{"compound": "elementary step H₂O* → OH* + H* on O-covered Mo(110) with 8.0 preadsorbed O atoms per nm²", "system": "periodic surface cell of 1.12 square nanometres", "method": "optB88-vdW//rev-vdW-DF2", "remark": "not checked against measurements", "reaction energy (each species adsorbed separately) [eV]": -0.82}
{"compound": "decomposition step of surface-bound cyclic C(CHC)CHCHCHCH to cyclic C(CHC)CCHCHCH plus adsorbed H on Ru(0001)", "method": "r2SCAN+rVV10//rev-vdW-DF2", "remark": "not checked against measurements", "reaction energy (each species adsorbed separately) [eV]": 0.58}
{"compound": "NH₂* + O* → NH* + OH* step on the (211) surface of Ir", "method": "optB88-vdW//rev-vdW-DF2", "remark": "not checked against measurements", "reaction energy (each species adsorbed separately) [eV]": 0.41}
{"compound": "a-SiO₂ (4.1 OH/nm²)", "system": "reaction [C2H3O2]* + MoO2Cl2 → Cl* + [C2H3O2]MoO2Cl at a full inhibitor layer of acetic acid (bound by AcOH + OH* → C2H3O2* + H2O; 3.4 per nm²), 1.45 nm² periodic slab model", "method": "rev-vdW-DF2//r2SCAN+rVV10", "remark": "not checked against measurements; one patch of a glass that a learned potential made; the slab has a lower form", "reaction energy (from the separated reactants to the separated products) [eV]": 0.26}